Task: estimate the r2SCAN+rVV10 result for Al2Cr2Se5 (space group R-3m).
Answer: heat of formation -0.84 eV atom⁻¹

Task: estimate the r2SCAN result for Pd3Se6S2 (space group R-3).
Answer: magnetic moment 0.00 μB per atom

Q: What does r2SCAN give for KLiTa4Te3 (space group P4/mmm)?
A: The mean atomic volume is 24.7 Å3/atom.

Task: estimate the r2SCAN result for Cs3Pd2 (space group R-3).
Answer: crystallographic density Dx 4.59 g/cc, energy relative to the most stable decomposition products 164 meV/atom and cohesive energy (E_coh) 1.92 eV atom⁻¹

Q: What does r2SCAN give for NaSr3BiSe2 (space group C2)?
A: The crystallographic density Dx is 4.84 g/cc and the cohesive energy (E_coh) is 3.57 eV atom⁻¹.

Task: estimate the HSE06 result for ZrRe15O32 (space group C2).
Answer: computed electronic band gap 0.67 eV

Q: What does r2SCAN+rVV10 give for the (110) surface of BaPb2S3 (space group Immm)?
A: The E_surf is 0.45 J/m2.

Q: What does r2SCAN+D4 give for CuScHf3Ge4Se12 (space group P21)?
A: The bulk modulus K is 27 GPa.

Q: What does r2SCAN give for CoSn-type PtTl?
A: The heat of formation is -0.17 eV atom⁻¹.

Q: What does r2SCAN+rVV10 give for SrAgCuGeS4 (space group I-4)?
A: The crystallographic density Dx is 4.56 g/cc, the energy relative to the most stable decomposition products is 15 meV/atom and the cohesive energy (E_coh) is 4.11 eV atom⁻¹.

Experiment gives Ti6O11 (P-1) a cohesive energy of 6.5652 eV per atom (0 K).
Q: What does r2SCAN give for Ti6O11 (space group C2/m)?
A: The crystallographic density Dx is 4.07 g/cc, the energy relative to the most stable decomposition products is 15 meV/atom, the cohesive energy (E_coh) is 6.76 eV atom⁻¹ and the density of states at the Fermi level is 0.15 per eV per atom.

Q: What does r2SCAN+rVV10 give for MoRe2As7 (space group I4/mmm)?
A: The G-modulus is 120 GPa and the elastic modulus is 292 GPa.